Calculated properties

Compound & Case & Functional & Remark & Result \\
\hline
amorphous In-Ga-Zn-O (In:Ga:Zn = 2:1:1) & O atom (bonded to 1 In, 1 Ga and 1 Zn; 3.64 Å from the defect) at an O vacancy holding one H (charge +1; as H on metal; the missing O was bonded to 3 In and 1 Zn; nearest metals In at 2.0 Å, Zn at 2.0 Å, In at 2.3 Å, In at 2.4 Å and Ga at 3.2 Å) & LAK on r2SCAN geometries & such values missed their lab check; a learned potential made the glass & quadrupole coupling C_Q of ¹⁷O 4.65 MHz \\
amorphous In-Ga-Zn-O (In:Ga:Zn = 2:1:3) & O atom (bonded to 1 In and 2 Ga; 3.01 Å from the defect) at interstitial H (charge +1; as a hydroxyl; nearest metals Zn at 2.6 Å, Ga at 2.8 Å, In at 2.8 Å, In at 2.8 Å and Ga at 2.9 Å) & LAK on r2SCAN geometries & such values missed their lab check; a learned potential made the glass; includes a lasting rearrangement of the glass & quadrupole coupling C_Q of ¹⁷O 4.04 MHz \\
amorphous InZnO_x (In/Zn = 1/1) & O atom (bonded to 2 In and 2 Zn; 2.96 Å from the defect) at an O vacancy with one H 2.0 Å away (charge -1; as H on metal; the missing O was bonded to 3 In and 1 Zn; the metals nearest to the vacant site are Zn at 1.5 Å, In at 2.0 Å, In at 2.3 Å, In at 2.8 Å and In at 3.0 Å) & r²SCAN & such values missed their lab check; a learned potential made the glass; it may ionize in a larger cell; metals trap two of the electrons, and in HSE06 such forms are almost never as stable as charge +1 & quadrupole coupling C_Q of ¹⁷O 1.47 MHz; field-gradient asymmetry η 0.32 \\
amorphous InGaO_x (In/Ga = 3/1) & O atom (bonded to 1 In and 2 Ga; 3.66 Å from the defect) at an O vacancy (charge 0; the missing O was bonded to 4 In; nearest metals In at 1.8 Å, In at 2.0 Å, In at 2.4 Å, In at 2.6 Å and In at 3.3 Å) & HSE06 on r2SCAN geometries & such values missed their lab check; a learned potential made the glass; it may ionize in a larger cell & quadrupole coupling C_Q of ¹⁷O 3.08 MHz \\
amorphous Ga-Zn oxide (Ga:Zn = 5:1) & O atom (bonded to 2 Ga and 1 Zn; 2.55 Å from the defect) at interstitial H (charge +1; as a hydroxyl; nearest metals Ga at 2.5 Å, Ga at 2.5 Å, Ga at 2.8 Å, Zn at 3.1 Å and Zn at 3.3 Å) & HSE06 on r2SCAN geometries & such values missed their lab check; a learned potential made the glass & quadrupole coupling C_Q of ¹⁷O 5.69 MHz \\
amorphous In-Zn oxide (In:Zn = 1:2) & O atom (bonded to 2 In and 2 Zn; 3.23 Å from the defect) at interstitial H (charge -1; as H on metal; nearest metals Zn at 1.6 Å, In at 2.2 Å, Zn at 2.4 Å, In at 3.1 Å and Zn at 3.1 Å) & r²SCAN & such values missed their lab check; a learned potential made the glass; usually not the lowest form at this charge & quadrupole coupling C_Q of ¹⁷O 2.63 MHz; field-gradient asymmetry η 0.56 \\
amorphous Ga-Zn oxide (Ga:Zn = 2:1) & O atom (bonded to 3 Ga at 1.84 to 1.91 Å), defect-free, quenched sample 8 & LAK on r2SCAN geometries & such values missed their lab check; a learned potential made the glass & quadrupole coupling C_Q of ¹⁷O 4.90 MHz \\
amorphous GaZnO_x (Ga/Zn = 1/2) & O atom (bonded to 1 Ga and 3 Zn; 3.04 Å from the defect) at interstitial H (charge -1; as H on metal; nearest metals Zn at 1.7 Å, Zn at 1.8 Å, Zn at 2.7 Å, Zn at 3.0 Å and Zn at 3.3 Å) & r²SCAN & such values missed their lab check; a learned potential made the glass; usually not the lowest form at this charge; includes a lasting rearrangement of the glass; the sign means little, as η is near 1 & quadrupole coupling C_Q of ¹⁷O 3.37 MHz; field-gradient asymmetry η 0.94 \\
amorphous InGaO_x (In/Ga = 2/1) & O atom (bonded to 2 In and 1 Ga; 3.93 Å from the defect) at interstitial H (charge +1; as a hydroxyl; nearest metals In at 2.4 Å, In at 2.4 Å, In at 3.0 Å, Ga at 3.1 Å and Ga at 3.1 Å) & LAK on r2SCAN geometries & such values missed their lab check; a learned potential made the glass & quadrupole coupling C_Q of ¹⁷O 3.10 MHz \\
amorphous In-Ga-Zn-O (In:Ga:Zn = 2:3:1) & O atom (bonded to 1 In and 2 Ga; 3.94 Å from the defect) at an O vacancy (charge +2; the missing O was bonded to 2 In and 2 Zn; nearest metals In at 1.8 Å, Zn at 2.0 Å, Zn at 2.3 Å, In at 3.0 Å and Ga at 3.3 Å) & LAK on r2SCAN geometries & such values missed their lab check; a learned potential made the glass; the sign means little, as η is near 1 & quadrupole coupling C_Q of ¹⁷O 3.83 MHz \\
amorphous In-Ga-Zn-O (In:Ga:Zn = 3:2:1) & O atom (bonded to 1 In and 2 Ga; 2.64 Å from the defect) at interstitial H (charge -1; as H on metal; nearest metals In at 1.8 Å, In at 1.9 Å, Ga at 2.9 Å, Ga at 3.0 Å and Ga at 3.1 Å) & HSE06 on r2SCAN geometries & such values missed their lab check; a learned potential made the glass; usually not the lowest form at this charge; includes a lasting rearrangement of the glass & quadrupole coupling C_Q of ¹⁷O 6.22 MHz \\
amorphous InGaO_x (In/Ga = 1/5) & O atom (bonded to 1 In and 2 Ga; 2.87 Å from the defect) at an O vacancy (charge +2; the missing O was bonded to 1 In and 2 Ga; nearest metals Ga at 2.1 Å, In at 2.3 Å, Ga at 3.1 Å, Ga at 3.5 Å and In at 3.6 Å) & LAK on r2SCAN geometries & such values missed their lab check; a learned potential made the glass & quadrupole coupling C_Q of ¹⁷O 4.60 MHz \\
amorphous InZnO_x (In/Zn = 1/3) & O atom (bonded to 4 Zn; 2.61 Å from the defect) at an O vacancy with one H 2.4 Å away (charge -1; as H on metal; the missing O was bonded to 1 In and 3 Zn; the metals nearest to the vacant site are In at 1.7 Å, Zn at 1.8 Å, Zn at 2.0 Å, Zn at 2.3 Å and In at 3.3 Å) & LAK on r2SCAN geometries & such values missed their lab check; a learned potential made the glass; it may ionize in a larger cell; metals trap two of the electrons, and in HSE06 such forms are almost never as stable as charge +1 & quadrupole coupling C_Q of ¹⁷O -1.84 MHz \\
amorphous In-Ga-Zn-O (In:Ga:Zn = 1:3:6) & O atom (bonded to 2 In and 2 Zn; 3.70 Å from the defect) at an O vacancy holding one H (charge -1; as H on metal; the missing O was bonded to 1 In, 1 Ga and 2 Zn; nearest metals Zn at 1.5 Å, Ga at 1.7 Å, Zn at 2.0 Å, In at 2.6 Å and Ga at 3.5 Å) & HSE06 on r2SCAN geometries & such values missed their lab check; a learned potential made the glass; metals trap two of the electrons, and in HSE06 such forms are almost never as stable as charge +1 & quadrupole coupling C_Q of ¹⁷O -2.43 MHz \\
amorphous InZnO_x (In/Zn = 2/1) & O atom (bonded to 2 In and 1 Zn; 3.32 Å from the defect) at interstitial H (charge +1; as a hydroxyl; nearest metals In at 2.6 Å, In at 2.6 Å, In at 2.9 Å, In at 3.4 Å and In at 3.5 Å) & r²SCAN & such values missed their lab check; a learned potential made the glass & quadrupole coupling C_Q of ¹⁷O 3.79 MHz; field-gradient asymmetry η 0.31 \\
amorphous In-Ga-Zn-O (In:Ga:Zn = 1:2:1) & O atom (bonded to 2 Ga and 1 Zn; 3.51 Å from the defect) at interstitial H (charge -1; as H on metal; nearest metals In at 1.7 Å, Ga at 1.8 Å, Ga at 2.5 Å, Zn at 3.1 Å and Ga at 3.4 Å) & r²SCAN & such values missed their lab check; a learned potential made the glass; usually not the lowest form at this charge; includes a lasting rearrangement of the glass & quadrupole coupling C_Q of ¹⁷O 6.10 MHz; field-gradient asymmetry η 0.40 \\
amorphous In-Ga-Zn-O (In:Ga:Zn = 4:1:1) & O atom (bonded to 4 In; 3.06 Å from the defect) at an O vacancy (charge +2; the missing O was bonded to 3 In and 1 Ga; nearest metals Ga at 2.3 Å, In at 2.6 Å, In at 2.6 Å, In at 2.6 Å and Zn at 2.7 Å) & r²SCAN & such values missed their lab check; a learned potential made the glass & quadrupole coupling C_Q of ¹⁷O -2.67 MHz; field-gradient asymmetry η 0.87 \\
amorphous In-Ga-Zn-O (In:Ga:Zn = 1:4:1) & O atom (bonded to 1 In, 2 Ga and 1 Zn; to 1 In and 2 Ga without the defect; 2.65 Å from the defect) at an O vacancy with one H 2.6 Å away (charge -1; as H on metal; the missing O was bonded to 1 In and 2 Ga; the metals nearest to the vacant site are Ga at 1.4 Å, In at 1.9 Å, Ga at 2.1 Å, Zn at 3.1 Å and Ga at 3.4 Å) & LAK on r2SCAN geometries & such values missed their lab check; a learned potential made the glass; metals trap two of the electrons, and in HSE06 such forms are almost never as stable as charge +1 & quadrupole coupling C_Q of ¹⁷O -1.62 MHz \\
amorphous In-Ga-Zn-O (In:Ga:Zn = 5:1:6) & O atom (bonded to 2 In and 2 Zn; 3.33 Å from the defect) at an O vacancy (charge 0; the missing O was bonded to 4 Zn; nearest metals Zn at 1.6 Å, Zn at 1.6 Å, Zn at 1.7 Å, Zn at 2.1 Å and Ga at 3.5 Å) & LAK on r2SCAN geometries & such values missed their lab check; a learned potential made the glass & quadrupole coupling C_Q of ¹⁷O -1.81 MHz \\
amorphous In-Ga oxide (In:Ga = 1:2) & O atom (bonded to 1 In and 2 Ga; 3.17 Å from the defect) at interstitial H (charge +1; as a hydroxyl; nearest metals Ga at 2.4 Å, Ga at 2.5 Å, In at 3.0 Å, Ga at 3.2 Å and Ga at 3.3 Å) & r²SCAN & such values missed their lab check; a learned potential made the glass; includes a lasting rearrangement of the glass & quadrupole coupling C_Q of ¹⁷O 5.35 MHz; field-gradient asymmetry η 0.35 \\
amorphous Ga-Zn oxide (Ga:Zn = 1:5) & O atom (bonded to 1 Ga and 3 Zn; 2.70 Å from the defect) at interstitial H (charge -1; as a hydroxyl; nearest metals Zn at 2.4 Å, Zn at 2.5 Å, Zn at 2.5 Å, Zn at 2.6 Å and Ga at 2.8 Å) & r²SCAN & such values missed their lab check; a learned potential made the glass; metals trap two of the electrons, and in HSE06 such forms are almost never as stable as charge +1; includes a lasting rearrangement of the glass & quadrupole coupling C_Q of ¹⁷O 3.22 MHz; field-gradient asymmetry η 0.55 \\
amorphous In-Ga-Zn oxide (In:Ga:Zn = 4:2:3) & O atom (bonded to 1 In, 1 Ga and 1 Zn; 3.24 Å from the defect) at an O vacancy with one H 2.7 Å away (charge -1; as H on metal; the missing O was bonded to 1 In, 1 Ga and 1 Zn; the metals nearest to the vacant site are Zn at 1.8 Å, In at 1.8 Å, In at 2.8 Å, In at 2.9 Å and Ga at 3.1 Å) & r²SCAN & such values missed their lab check; a learned potential made the glass; metals trap two of the electrons, and in HSE06 such forms are almost never as stable as charge +1 & quadrupole coupling C_Q of ¹⁷O 3.99 MHz; field-gradient asymmetry η 0.30 \\
amorphous Ga2O3 (a-Ga2O3) & O atom (bonded to 3 Ga at 1.86 to 1.97 Å), defect-free quenched configuration #6 & r2SCAN with semicore states & such values missed their lab check; a learned potential made the glass & quadrupole coupling C_Q of ¹⁷O 4.33 MHz \\
amorphous In-Ga-Zn-O (In:Ga:Zn = 1:3:2) & O atom (bonded to 1 In and 2 Zn; 2.77 Å from the defect) at an O vacancy (charge +2; the missing O was bonded to 2 In, 1 Ga and 1 Zn; nearest metals Zn at 2.2 Å, In at 2.3 Å, In at 2.3 Å, Ga at 2.9 Å and Ga at 3.2 Å) & LAK on r2SCAN geometries & such values missed their lab check; a learned potential made the glass & quadrupole coupling C_Q of ¹⁷O 2.90 MHz \\